First-principles data

r²SCAN+rVV10 gives F8In2Ta [P-1, no. 2] a quadrupole coupling size (Ta) of 1114 MHz and a highest NQR line (Ta) of 223 MHz.
r²SCAN+rVV10 predicts that C10H22N2O [C2/c, no. 15] has a quadrupole coupling size (N) of 4.68 MHz and a highest NQR line (N) of 3.66 MHz.
r2SCAN gives CaNi2Sb [R-3m, no. 166] a quadrupole coupling size (Ni) of 11.1 MHz, a highest NQR line (Ni) of 5.57 MHz, a field gradient Vzz (Sb) of 13.0 ×10²¹ V/m², a field gradient's asymmetry (Sb) of 0.00, a quadrupole coupling size (Sb) of 171 MHz and a highest NQR line (Sb) of 51.3 MHz.
r2SCAN predicts that AuGa2Hf [P4/mmm, no. 123] has a quadrupole coupling size (Ga) of 38.0 MHz and a highest NQR line (Ga) of 19.0 MHz.
r²SCAN+U predicts that TiVO4 [C2221] has a quadrupole coupling size (V) of 5.25 MHz and a highest NQR line (V) of 1.09 MHz.
r2SCAN gives Sc2ZnZr [Imm2, no. 44] a quadrupole coupling size (Zn) of 1.84 MHz and a highest NQR line (Zn) of 0.530 MHz.
r²SCAN+rVV10 predicts that RbBePaSe4 [P21/m] has a quadrupole coupling size (Be) of 0.130 MHz and a highest NQR line (Be) of 0.072 MHz.
r2SCAN gives MgNiP [P-62m] a quadrupole coupling size (Ni) of 5.65 MHz and a highest NQR line (Ni) of 2.96 MHz.